First-principles data

| Formula | Case | Functional | ⁷³Ge NQCC (eQV_zz/h) [MHz] | net spin within the atom's Voronoi cell [electrons] |
|---|---|---|---|---|
| quartz-type germania | substitutional Al impurity at the Ge site paired with a vacancy on the O sublattice, charge 0, spin 1/2, about C1 symmetry, nucleus: Ge with 4 O at 1.73 to 1.75 Å, 3.17 Å from the atom with the most spin | DD-PBE0 on HSE06 geometries | 10.6 | 0.012 |